Tl3Pr2AcS6 (C2/m) / r²SCAN+rVV10 shifted to the HSE06 gap / refractive index in the long-wavelength limit 2.53 / ε∞ 6.41 / index of refraction n for 589 nm light 2.71 / birefringence in the long-wavelength limit 0.010 / birefringence (λ = 589 nm) 0.015 / direct absorption edge (α = 1 μm⁻¹) 3.13 eV